Calculated properties

* tetragonal Be$_2$SnSiP$_4$ [I$\bar{4}$]: PBEsol bulk modulus 87 GPa
* tetragonal Cs$_2$AuCl [P4/mmm]: SevenNet-l3i5 (machine-learned potential) bulk modulus 12 GPa